* zinc metasilicate (Pmn21): r2SCAN formation energy -2.29 eV/atom; vs measured: ZnSiO3 (phase not stated): formation enthalpy -2.612 eV/atom (298 K)
* HfZr2N3 (C2/m), ordered, space group C2/m, 44% unlike pairs: PBEsol formation energy -1.98 eV/atom
* A15 Zr3Sn: LDA formation energy -0.43 eV/atom
* anatase iridium oxide: PBEsol formation energy -0.59 eV/atom; vs measured: IrO2 (tetragonal, P42/mnm): formation enthalpy -249.4 kJ/mol, or -0.8616 eV/atom (298 K)